DFT results

an O vacancy near the interface of amorphous SiO2 on amorphous InGaZnO4 (model 2) (2.1 Å into the amorphous InGaZnO4 from interface 2, at a site bonded to 1 Ga + 2 In + 1 Zn) was studied in HISS (remark: one site in one model; shallow levels aren't counted; a lower structure may be missing), where its q for E_VBM ≤ EF ≤ E_CBM in a-InGaZnO4 equals 2 e.